Computed values

According to HSE06-D3(BJ)//r2SCAN+rVV10, the etch step (*O)2SiF2 + CF4(g) → (*O)SiF3 + *OCF3 (CF4 breaking the Si-O back bond) on low-quartz SiO₂ (0001) surface covered with geminal silanols at 9.7 OH groups per nm² (cell area 1.44 nm²) (remark: not checked against measurements) has an adsorption energy before reaction (negative if bound) of -0.11 eV, a reaction energy (from the separated reactants to the product) of 2.11 eV and a reaction energy (from the separated reactants to the product, at the best site found) of 1.47 eV.
According to ωB97M-V//r2SCAN+rVV10, the etch step (*Si)3SiF + CF2(g) → (*Si)2SiF-CF2-*Si (CF2 inserting into the Si-Si back bond) on Si(111) whose top-layer Si atoms each carry one F (1.15 nm² supercell) (remark: not checked against measurements) has an adsorption energy before reaction (negative if bound) of -0.20 eV and a reaction energy (from the separated reactants to the product) of -1.04 eV.